Calculated properties

RbFeNpN3 (P-1, no. 2) | r2SCAN | me*: 3.50 mₑ
Li3OsCl8 (C222, no. 21) | r2SCAN | me*: 6.50 mₑ
NiCrO4 (Cmcm, no. 63) | r2SCAN+U | me*: 3.20 mₑ
TlIn2AlF6 (P-1, no. 2) | r2SCAN | me*: 0.52 mₑ
NaSnF5 (C2/c) | r2SCAN | me*: 0.73 mₑ
MgMn2V2O8 (Amm2, no. 38) | r2SCAN+U | me*: 3.90 mₑ
GeH2SI2 (Cmc2_1, no. 36) | r2SCAN+rVV10 | me*: 0.30 mₑ
Zn2In2O5 (P6_3/mmc, no. 194) | r2SCAN | me*: 0.20 mₑ
lacroixite (NaAl(PO4)F) | r2SCAN | me*: 0.49 mₑ
KMgAsI6 (P312, no. 149) | r2SCAN+rVV10 | me*: 1.20 mₑ
Mg(H2PO4)2·2H2O (P2_1/c, no. 14) | r2SCAN+rVV10 | me*: 0.50 mₑ
CsMoCl6 (R3m, no. 160) | r2SCAN+U+rVV10 | me*: 5.10 mₑ
Rb3CaV2O8 (C2/m, no. 12) | r2SCAN | me*: 27.00 mₑ
olivine LiFePO4 | r2SCAN+U | me*: 5.60 mₑ
trigonal Se | r2SCAN+rVV10 | me*: 0.24 mₑ
K2Ac2US6 (C2/m) | r2SCAN+rVV10 | me*: 9.80 mₑ